DFT results

## monoclinic gallium oxide, Y replacing Ga (Y$_\text{Ga}$), octahedral Ga site, neutral, 1e20 defects/cm³, averaged over directions
r2SCAN + T-matrix and Boltzmann transport results
remark: this method missed its lab check
LTC at 300 K with the defect modelled solely by its mass difference ΔM: 18.6 W/m·K
κ$_{L}$ (300 K, defect IFC perturbation only): 15.6 W/m·K

## adsorbate-free Ru(0001) surface, ordered monolayer of the amine C12H27N (R-NH2 → RNH2*, R = dodecyl), 4.54 molecules per nm², 2 per cell
BEEF-vdW on rev-vdW-DF2 geometries results
remark: not checked against measurements
ΔE$_{rxn}$ per molecule (vs uncoated surface + gas, negative if favourable): -1.32 eV
work function Φ of the uncoated substrate: 5.23 eV

## hydroxylated monoclinic HfO$_{2}$($\bar{1}$11) with terminal and bridging OH densities of 2.3 and 2.3 nm⁻² respectively, band of the O-H stretch of hydrogen-bonded OH bonded to two Hf (the lower in wavenumber of 2 such; one mode per cell) at the reacting site after the step O-H* + WF6 → O-WF5* + HF, 1.3 nm² cell
r2SCAN+rVV10 results
remark: such values missed their lab check in r2SCAN+rVV10; the product may have lower forms
harmonic wavenumber: 3383 cm^-1
harmonic frequency of the deuterated isotopologue (D replacing H): 2464 cm^-1

## amorphous Al$_{2}$O$_{3}$ with 7.2 OH/nm², reaction O-H* + Mo(NtBu)2(NMe2)2 → O-Mo(NtBu)2(NMe2)* + HNMe2 (Mo(NtBu)2(NMe2)2 = bis(tert-butylimido)bis(dimethylamido)molybdenum) at a full inhibitor layer of aniline (bound by aniline + OH* → C6H6N* + H2O; 4.5 per nm²), 1.11 nm² cell, gas at 10 Pa
transition-state theory on ωB97M-V//r2SCAN+rVV10 results
remark: not checked against measurements; a surface atom is drawn up, over an unknown barrier; crowded by its periodic images; from a constrained structure, not a true saddle; one patch of a glass that a learned potential made; the slab has a lower form; with estimated vibrations
lg(k/s⁻¹) for the reaction starting from the adsorbed state, 250 °C: -85.9

## gas-phase reaction Ru(dmap)3 + H2O → Ru(OH)(dmap)2 + Hdmap, dmap: 1-dimethylamino-2-propoxo
PBE0-D3(BJ) results
absolute wavenumber of the transition state's imaginary normal mode: 724 cm^-1
breaking O-H bond length in the transition state: 1.283 angstrom
breaking Ru-O bond length in the transition state: 2.130 angstrom
r‡(O···H), forming: 1.153 angstrom
r‡(Ru···O), forming: 2.142 angstrom

## rubidium (Im$\bar{3}$m), r2SCAN structure
HSE06 + Boltzmann transport with a constant mean free path results
remark: the same calculation in r2SCAN missed its lab check
apparent carrier concentration from the magnitude of the mean Hall coefficient at 295 K: 1.05 ×10²² cm⁻³
Hall mobility at 295 K normalized to a 1 nm mean free path: 2.24 cm2/V·s

## gas-phase reaction Zr(NHMe)(OMe)3 → Zr(OMe)3 + NHMe
PBE0-D3(BJ) results
Zr-N bond distance to the departing ligand in the reactant complex: 2.045 angstrom
Σ(Wiberg-Mayer bond orders) to the leaving ligand: 0.96
relaxed force constant of the cleaved bond, before cleavage: 289 N/m
Σq_Bader over the atoms of the leaving ligand, reactant state: -0.60 e
electronic dissociation energy with fragments kept at their geometries in the reactant: 398 kJ/mol

## W2C (P-31m), Cu migration by the interstitial mechanism
DFT-r2SCAN results
Q$_{Bader}$(Cu), lowest-energy state: -0.28 e
m_Cu, lowest-energy state: 0.0 μB
ΔV$_{rel}$ (ground state): 10.0 Å3
shortest Cu-C distance in the lowest-energy state: 2.22 angstrom
shortest Cu-W distance in the lowest-energy state: 2.42 angstrom

## 4H-silicon carbide, H in an interstitial position (H$_\text{i}$), 4H polytype, charge -1, no free-carrier scattering, 1e20 defects/cm³, averaged over directions
PBEsol (partly with r2SCAN force constants) + T-matrix and Boltzmann transport results
remark: the same calculation in r2SCAN missed its lab check on dopants that give free carriers; the defect's scattering is probably a little low
lattice thermal conductivity κ$_{L}$ at 300 K with the defect modeled as a massless force-constant perturbation: 274 W/m·K

## Re substituting for Mo at the Σ3 (111)[1-10] symmetric tilt grain boundary in bcc Mo, one Re atom per 0.17 nm² of boundary, pulled along its normal at 0 K with the lateral lattice held, 30-site bicrystal 4.5 Å across at its narrowest with boundaries 14 Å apart
DFT-PBEsol results
remark: not checked against measurements; usually a few % past an instability
ideal tensile strength (ITS, max. normal stress): 37.7 GPa

## gaseous RhS2, name: rhodium disulfide
ωB97M-V without VV10//ωB97X-D3(BJ) results
remark: not checked against measurements; a ground state's spin is unsure; a species has a lower, rearranged form
isotropic static electronic polarizability: 13.2 Å3

## Cl-transfer step from adsorbed BCl$_{2}$ to the Rh(111) surface, BCl$_{2}$* → BCl* + Cl*
rev-vdW-DF2 results
remark: not checked against measurements
ΔE of reaction with adsorbates at infinite separation: -0.91 eV